Simulation summary

Q: What does r2SCAN+D3(BJ) give for aluminum substituting for titanium in HfTiS₂Se₂ (P2/m) (1 in 4)?
A: The near-Fermi-level density of states (DOS, window half-width ≈ 0.4 eV) is 0.210 states/eV per atom.

Task: estimate the r²SCAN result for a neutral Pt-on-Ir antisite in Y2IrPt3Al4 (P-4m2) (40-atom cell).
Answer: near-Fermi-level density of states (DOS, window half-width ≈ 0.4 eV) 0.515 states/eV per atom

Q: What does HSE give for a neutral missing copper atom (site 1 of 3) in CaCu₁₂ (C2/m) (26-atom cell)?
A: The near-Fermi-level density of states (DOS, window half-width ≈ 0.4 eV) is 0.234 states/eV per atom.

Q: What does HSE give for the (11-20) surface of Hf6InN (R-3) (4.2 Å film)?
A: The work function is 3.60 eV.

Q: What does HSE give for selenium substituting for phosphorus (site 3 of 4) in In₅AlP₄As₂ (Pm) (1 in 16) (remark: doubtful)?
A: The substitution energy E_sub is 0.55 eV.

Task: estimate the rVV10 result for a two-dimensional crystal of CoSeBr (C2/m) (3 layers).
Answer: computed band gap E_g 0.50 eV

Task: estimate the LAK result for phosphorus substituting for selenium (site 2 of 3) in Cd₃Se₂Te (Fdd2) (1 in 8).
Answer: computed largest eigenvalue gap in the neighborhood of the Fermi level 1.189 eV and computed occupied-unoccupied gap 0.000 eV

Task: estimate the HSE result for the (001) face of Ti₃MoIr (Cmcm) (4.4 Å film).
Answer: computed band gap E_g 0.00 eV

Task: estimate the GGA-PBEsol result for Zn13AgTi14O42 (R3).
Answer: largest local spin magnetic moment μ_spin 0.391 Bohr magnetons

Task: estimate the r²SCAN result for a neutral missing hafnium atom (8-fold site) in Hf₂Te₃ (R-3) (30-atom cell, Te-rich).
Answer: defect formation energy -2.23 eV

Task: estimate the HSE result for a neutral missing nitrogen atom (next to 2 Ga and 2 In) in InGa₄N₅ (Imm2) (30-atom cell, from the pure elements) (remark: doubtful: it includes the strain energy of another functional's geometry).
Answer: defect formation energy 2.65 eV

Task: estimate the GGA-PBEsol result for the (010) face of Mg₃HfTi₂N₆ (C2/m) (9.2 Å film).
Answer: CBM depth below vacuum 3.41 eV